First-principles data

near-interface V_O for SiO₂ on polar 4H-SiC faces, model 3, 0.6 Å into the amorphous SiO2 from interface 2, the C face, (000-1), of 4H-SiC against SiO2, at a site bonded to 1 C + 1 Si; DFT-HSE06 (remark: one site in one model; not converged with the cell's size; this method missed its lab check); effective correlation energy U (negative for negative-U behavior), charge state +1: -1.36 eV